* Si-doped m-Hf0.5Zr0.5O2 (P21/c), 6.25 cat% Si, clamped to the polar phase's (001) plane at -2% biaxial strain, in its own lowest orientation, one quasi-random Hf15Zr15Si2O64 cell: r2SCAN+rVV10 (remark: the monoclinic phase is strongly distorted) mass per unit volume 7.819 g/cm3, effective polar phonon wavenumber 339 cm^-1
* bare monoclinic HfO2(-111), ordered monolayer of the phosphonic acid C11H25O4P (R-PO(OH)2 → RPO3H* + H*, R = 11-hydroxyundecyl, H* on a surface anion), 4.58 molecules per nm², 2 per cell: BEEF-vdW on rev-vdW-DF2 geometries (remark: this kind of calculation missed its lab check; such changes were mostly too negative; a proton has passed between the heads, so the equation gives their average form) work function shift ΔΦ on coating (vacuum-level step, excluding band bending) -0.88 eV
* a-InGaZnO4 obtained at a quenching rate of 270 K ps⁻¹, O atom (bonded to 1 In and 2 Ga; 3.42 Å from the defect) at an O vacancy (charge 0; the missing O was bonded to 1 In and 2 Zn; nearest metals Zn at 1.4 Å, In at 1.7 Å, Zn at 1.8 Å, In at 3.2 Å and Zn at 3.5 Å): r2SCAN meta-GGA (remark: such values missed their lab check; a learned potential made the glass; the structure isn't a minimum in HSE06) C_Q (e²qQ/h) of ¹⁷O 4.38 MHz, η (EFG) 0.33
* otherwise bare Si(001)-2×1 with one Ga atom in the nearest like top site that isn't bonded to the site, reaction H* + H* → H2(g) (recombinative desorption) at neighbouring atoms of two dimers in one row (Si-H and Si-H), 2.36 nm² cell: HSE06-D3(BJ)//r2SCAN+rVV10 (remark: not checked against measurements; a bare dimer is flat rather than buckled in some state; includes a rearrangement after desorption) product desorption energy -0.23 eV
* the reaction SiH2OC(CH3)(CHC(CH3)(O))* → acac* + SiH2* on Si-terminated MnP-type RhSi(011) (axes b < a < c), acac: acetylacetonate: rev-vdW-DF2 (remark: this method missed its lab check) forward barrier E_a,fwd, referenced to the adsorbed reactant 1.18 eV
* dissociative ionization of gaseous SiCl(NH2)2 by electron impact to give SiCl(NH2) + NH2⁺ + 2 e⁻: CCSD(T)//ωB97X-D3(BJ) (remark: not checked against measurements) thermochemical threshold E_th(0 K) 13.60 eV
* aqueous acid attack by H3O⁺ on cluster-modeled SiO2 (Si(OH)3-OSiF3) with hydrolytic Si-O bond rupture, 3 further explicit waters, etchant at 1 mol/L, associative path: LC-ωPBE-D3(BJ)/SMD//B3LYP-D4 (remark: this method missed its lab check; the change with temperature is unreliable; probably too high, as the hydronium must stay beside the bond) per-bond log10 TST rate (rate in s⁻¹) for 1 M etchant at T = 80 °C -0.5, per-bond log10 TST rate (rate in s⁻¹) for 1 M etchant at T = 160 °C 0.3
* gas-phase dissociative electron attachment e⁻ + Ge(OH)(OtBu) → Ge(OtBu) + OH⁻: B2GP-PLYP-D3(BJ)//ωB97X-D3(BJ) (remark: not checked against measurements) thermochemical threshold E_th(0 K) 2.77 eV